First-principles data

Calculations on ordered In₀.₂₅Ga₀.₅Al₀.₂₅Sb (space group Aem2, No. 39) with DFT-r2SCAN yield a ρ of 5.227 g/cm3, a mean nearest-neighbour (NN) spacing of 2.681 Å, an a-axis length of 8.853 Å, a unit cell dimension b of 8.831 Å and a c lattice constant of 12.49 Å. Calculations on Ca₂AgHgAs₂ (space group P-6m2, No. 187) (at the lattice parameters of Ca₂AgAuAs₂) with DFT-PBEsol yield a D(E) averaged from about 0.2 eV below to about 0.2 eV above E_F of 0.487 states/eV per atom.